First-principles data

formula & symmetry & case & theory & result \\
\hline
InSnO$_{2}$ & R$\bar{3}$m & (10$\bar{1}$1) surface & DFT-r2SCAN & work function φ 4.4 eV \\
MgHf$_{3}$N$_{4}$ & I4/mmm & - & DFT-r2SCAN & total magnetic moment per atom 0.0 μB per atom \\
Rb$_{2}$Te$_{5}$ & C2/m & - & DFT-HSE06 & theoretical direct band gap 1.09 eV; theoretical E$_{gap}$ with SO coupling 0.75 eV \\
SrRh2Ge2 & I4/mmm & - & DFT-r2SCAN & total magnetic moment per atom 0.0 μB per atom \\
RbVN$_{2}$ & I$\bar{4}$2d & (100) surface & r²SCAN+rVV10 & surface energy σ 1.5 J/m² \\
Ni$_{3}$Ge$_{4}$ & C2/m & (310) surface & RPBE & H adsorption energy (RPBE) 0.09 eV; O adsorption energy (RPBE) 0.47 eV; ΔE_H* − ΔE_O* (RPBE) -0.38 eV \\
CaVO2 & R-3m & bands: r2scan, kelvin: 600 & r²SCAN+DMFT on the frontier bands at 600 K & instantaneous local magnetic moment along one axis from DMFT on the frontier bands 2.97 Bohr magnetons \\
SrCa$_{7}$Ce$_{8}$Re$_{8}$H$_{48}$ & F$\bar{4}$3m & - & DFT-r2SCAN & calculated density 6.26 g/cm^3; E$_{compound}$ − E$_{competing}$ phases -19 meV per atom; cohesive energy of the solid 3.67 eV per atom \\
Ta8Fe & R-3 & - & DFT-r2SCAN & shear elastic modulus 52 GPa; elastic modulus (E) 143 GPa \\
Ba2NiUO6 & Fm-3m & interstitial Mg & r²SCAN+U & volume occupied by a single inserted Mg atom 22.4 Å3; net spin moment change of the simulation cell after inserting one magnesium atom 0.00 Bohr magnetons \\
Tm$_{2}$OS$_{2}$ & P2$_{1}$/c & - & DFT-r2SCAN & formation enthalpy -3.0 eV per atom \\
Na$_{2}$BaTa$_{2}$O$_{7}$ & I4/mmm & - & DFT-HSE06 & theoretical electronic band gap 3.6 eV \\
TmCu2Si2 & I4/mmm, No. 139 & - & DFT-r2SCAN & formation enthalpy -0.6 eV per atom \\
Sc$_{5}$Bi$_{4}$Te & I4/m & - & r²SCAN+rVV10 & elongation of the equilibrium crystal habit 1; degree of flatness of the equilibrium particle shape 1.003; Wulff-shape surface energy Σγ_hkl A$_{hkl}$/ΣA_hkl 0.62 J/m²; formation energy at a particle size of 5 nm -0.809 eV per atom; Wulff crystal sphericity 0.81 \\
CsTl$_{3}$Bi$_{2}$ & P$\bar{6}$2m & - & r²SCAN+rVV10 & volume per atom 36 Å³ per atom \\
LiNi$_{6}$Ga$_{6}$ & P6/mmm & (11$\bar{2}$2) surface, ISPIN = 1 & DFT-r2SCAN & surface energy σ 1.6 J/m² \\